Simulation summary

formula, system, functional, remark, result
"SiO2(101) (α-cristobalite, single SiOH: 4.9 nm⁻²)", "N atom (in C6H17HfN2O; bonded to 2 C and Hf; one of 2 alike) of the adsorbed product of the step O-Hf(NEtMe)3* + H2O → O-Hf(NEtMe)2(OH)* + HNEtMe (earlier: Hf(NEtMe)4 binds at O-H and loses NEtMe as HNEtMe), areal coverage of 0.61 per square nanometer", r2SCAN ΔSCF on r2SCAN+rVV10 geometries, not checked against measurements; the product may have lower forms, change in N 1s binding energy from its value for N bonded to 2 C and one Hf in tetrakis(ethylmethylamido)hafnium(IV) vapour -0.03 eV
the reaction Ni(tmeda)Cl2* + O* → Ni(CH3N(CH3)CH2CHN(CH3)CH3)Cl2* + OH* on Ni(111), tmeda: tetramethylethylenediamine, harmonic transition-state theory on optB88-vdW//rev-vdW-DF2, "the same calculation in rev-vdW-DF2 missed its lab check on barriers; the barrier may be far too high, as the path may not begin at the reactant's lowest pose; only an estimate, as no saddle converged", "common logarithm of the rate constant of the forward reaction in s⁻¹ per site, at 200 °C and unit coverages -6.7; common logarithm of the rate constant of the forward reaction in s⁻¹ per site, at 300 °C and unit coverages -3.4; common logarithm of the rate constant of the forward reaction in s⁻¹ per site, at 400 °C and unit coverages -1.0; log10(k_rev/s⁻¹) at 300 °C, per site at unit coverages -7.4"
amorphous gallium zinc oxide with an atomic Ga:Zn ratio of 5:1, "O atom (bonded to 2 Ga and 1 Zn; 3.14 Å from the defect) at interstitial H (charge +1; as a hydroxyl; nearest metals Ga at 2.4 Å, Ga at 2.4 Å, Ga at 2.8 Å, Zn at 2.9 Å and Ga at 3.0 Å)", HSE06 on r2SCAN geometries, such values missed their lab check; a learned potential made the glass, ¹⁷O quadrupole coupling constant (C_Q) 5.65 MHz
"initially bare W(100), after adsorbing 2.5 F per nm²", "removal of one surface atom as WF(g), 0.80 nm² cell", RPBE//r2SCAN+rVV10, not checked against measurements; an upper bound; r2SCAN+rVV10's magnetism here may be an artefact, "energy required for removal at the least strongly held site found, any ligands being taken from the surface 7.75 eV"
clean AlN(000-1) with a 2×2 Al-adatom reconstruction, "reaction AsH3(g) → AsH2* + H* (dissociative adsorption; AsH2 goes to the Al adatom and H to the N rest atom) at an adatom and the nearest rest atom (bare Al and bare N), 1.00 nm² surface cell", RPBE//r2SCAN+rVV10, not checked against measurements, E_ads before reaction (negative = bound) -0.53 eV; reaction energy from separated reactants to product -2.74 eV
Si–O bond cleavage in SiF3-OSiH3 (a cluster model of SiO2) by OH⁻ in aqueous solution, "4 additional explicit water molecules, 1 M etchant, associative mechanism", PBE0-D3(BJ)/SMD//B3LYP-D4, this method missed its lab check; the change with temperature is unreliable, common logarithm of the transition-state theory (TST) rate per bond per second in 1 molar etchant at 80 °C 3.1
a-InGaZnO (In:Ga:Zn = 3:1:1), "O atom (bonded to 4 In; 2.99 Å from the defect) at an O vacancy holding one H (charge +1; as H on metal; the missing O was bonded to 3 In and 1 Zn; nearest metals In at 2.1 Å, In at 2.2 Å, Zn at 2.2 Å, In at 2.4 Å and Ga at 2.9 Å)", LAK on r2SCAN geometries, such values missed their lab check; a learned potential made the glass, ¹⁷O quadrupole coupling constant (C_Q) 3.45 MHz
an As vacancy near the interface of Al2O3 on As-terminated In0.5Ga0.5As(001), "9.7 Å into the In0.5Ga0.5As from interface 1, the upper As-terminated (001) face of In0.5Ga0.5As against Al2O3, at a site bonded to 2 Ga + 2 In", r²SCAN, one site in one model; one charge is only metastable; the defect moves or rebonds away from this site; not converged with the cell's size; the same calculation in HSE06 missed its lab check, (-1/-3) charge transition level above the VBM of In0.5Ga0.5As 0.73 eV; (-2/-3) charge transition level above the VBM of In0.5Ga0.5As 0.62 eV
AbBcBbA BcCaCcB → AbBcBbA CaAbAaC interlayer slide in parallel bilayer MoSi2N4, "with +2% biaxial strain applied, stacking notation starts at the bottom, capitals mark anions", optB86b-vdW, not checked against measurements, "lattice constant (fixed at the monolayer value under this strain) 2.961 Å; change in the vacuum-to-vacuum electric potential difference, top minus bottom -345.9 mV; switchable 2D polarisation (half the magnitude of the change in vertical dipole per unit area) 1.531 pC/m; peak interlayer shear stress τ_max 529 MPa; monolayer 2D elastic constant C11 475.8 N/m; monolayer 2D elastic constant C12 121.1 N/m"
clean Cu(111) surface, "Cl atom (in Cl4Ta; bonded to Ta) of the adsorbed product of the step TaCl5 → TaCl4* + Cl*, areal coverage of 1.14 per square nanometer", RPBE ΔSCF on r2SCAN+rVV10 geometries, not checked against measurements; the product may have lower forms, "ΔEB(Cl 2p3/2) + Φ(adsorbate-free surface), relative to the average over 5 Cl bonded to Ta in gaseous TaCl5 -2.55 eV"
Al(CH3CH(CH2)CH3)2(Me-amd) adsorbed on Al-terminated θ-CuAl2(001), "Me-amd: N,N'-dimethylacetamidinate", rev-vdW-DF2, this method missed its lab check on binding energies, "ΔG of adsorption at 200 °C and a pressure of 10 Pa, harmonic adsorbate model -0.19 eV; ΔG of adsorption at 300 °C and a pressure of 10 Pa, harmonic adsorbate model 0.18 eV"
a-InGaZnO4 surface at a coverage of 6.9 OH/nm², "band of the bend of OH bonded to Ga and In (the higher in wavenumber of 2 such; one mode per cell) at the reacting site after the step O-Si(SiCl3)Cl2* + H2O → O-Si(SiCl3)Cl(OH)* + HCl (earlier: Si2Cl6 binds at O-H and loses Cl as HCl; SiCl3 = trichlorosilyl), cell area 1.2 nm²", r2SCAN+rVV10, "not checked against measurements; one small patch, and a learned potential made the glass; the product may have lower forms", IR intensity per cell with the field normal to the surface 4.5 km/mol
amorphous gallium zinc oxide with an atomic Ga:Zn ratio of 1:2, "O atom (bonded to 1 Ga and 3 Zn; 2.63 Å from the defect) at interstitial H (charge -1; as H on metal; nearest metals Zn at 1.6 Å, Zn at 1.7 Å, Zn at 2.3 Å, Zn at 2.5 Å and Ga at 2.9 Å)", r²SCAN, such values missed their lab check; a learned potential made the glass; usually not the lowest form at this charge, ¹⁷O quadrupole coupling constant (C_Q) 2.67 MHz; asymmetry parameter η of the electric field gradient tensor 0.41
"hydroxylated monoclinic HfO2(-111), with 2.3 terminal OH and 2.3 bridging OH per nm²", "band of the Hf-O stretch of OH bonded to two Hf (one mode per cell) at the reacting site before the step O-H* + O-MoO2Cl* → (O)2MoO2* + HCl (earlier: MoO2Cl2 binds at O-H and loses Cl as HCl), 1.3 nm² cell", rev-vdW-DF2, "other bonds also changed, which the equation doesn't show", mean internuclear distance r of the bonds taking part in the stretch 2.102 Å
amorphous In-Ga oxide (In:Ga = 3:1), "O atom (bonded to 4 In; 2.28 Å from the defect) at interstitial H (charge -1; as H on metal; nearest metals In at 1.7 Å, In at 2.0 Å, In at 3.0 Å, In at 3.3 Å and In at 3.4 Å)", LAK on r2SCAN geometries, such values missed their lab check; a learned potential made the glass; usually not the lowest form at this charge, ¹⁷O quadrupole coupling constant (C_Q) -1.99 MHz
amorphous indium zinc oxide with an atomic In:Zn ratio of 5:1, "O atom (bonded to 3 In and 1 Zn at 1.90 to 2.22 Å), defect-free, melt-quenched sample 6", r²SCAN, such values missed their lab check; a learned potential made the glass, ¹⁷O quadrupole coupling constant (C_Q) -2.37 MHz; asymmetry parameter η of the electric field gradient tensor 0.01